MACE-MPA-0 (machine-learned potential) gives Pt$_3$PdSe$_8$ in #148 a transverse sound velocity v$_t$ of the polycrystalline aggregate of 1.785 km/s and a Debye temperature from elastic constants of 220.1 K.

r2SCAN+rVV10 predicts that ordered Ba$_{0.75}$Sr$_{0.25}$Si$_2$ in #155 has a transverse sound velocity v$_t$ of the polycrystalline aggregate of 3.112 km/s and a Debye temperature from elastic constants of 352.6 K.

MACE-MPA-0 (machine-learned potential) predicts that ZnMg$_3$Cd$_2$O$_6$ in #8 has a transverse sound velocity v$_t$ of the polycrystalline aggregate of 2.594 km/s and a Debye temperature from elastic constants of 363.6 K.

PET-MAD-S 1.6 (machine-learned potential) gives ordered ZnSe$_{0.25}$S$_{0.5}$Te$_{0.25}$ in #38 a transverse sound velocity v$_t$ of the polycrystalline aggregate of 2.463 km/s and a Debye temperature from elastic constants of 289.9 K.

PBEsol gives In2AlGaO6 in R3 a transverse sound velocity v$_t$ of the polycrystalline aggregate of 3.583 km/s and a Debye temperature from elastic constants of 538.5 K.

PET-OMAD-S (machine-learned potential) predicts that ordered KSn$_{0.75}$Si$_{2.25}$P$_3$ in #6 has a transverse sound velocity v$_t$ of the polycrystalline aggregate of 2.333 km/s and a Debye temperature from elastic constants of 267.1 K.

PET-OMAD-S (machine-learned potential) gives NbLi$_3$Te$_3$S in #160 a transverse sound velocity v$_t$ of the polycrystalline aggregate of 1.140 km/s and a Debye temperature from elastic constants of 119.5 K.

PET-OMat-S (machine-learned potential) gives ordered FeTe$_{1.5}$Se$_{0.5}$ in #6 a transverse sound velocity v$_t$ of the polycrystalline aggregate of 2.953 km/s and a Debye temperature from elastic constants of 358.5 K.